First-principles data

zinc-blende boron nitride, Ti interstitial ($\mathrm{Ti_{i}}$) by DD-RSH-CAM → shortest Ti–N bond length, q = +4 1.74 angstrom, shortest Ti–N bond length, q = +3 1.76 angstrom, shortest Ti–N bond length, q = +2 1.64 angstrom, shortest Ti–B bond length, q = +1 1.86 angstrom, shortest Ti–B bond length, q = 0 1.88 angstrom, shortest Ti–B bond length, q = -1 1.85 angstrom